Computed values

| formula | space group | system | functional | shortest Cl-Mo distance [Å] | distance of Cl from the nearest ideal Mo site (a vacated one) [Å] |
|---|---|---|---|---|---|
| Mo | Im-3m | bound vacancy–chlorine pair, Cl in 9-fold Mo coordination | r2SCAN | 2.47 | 0.54 |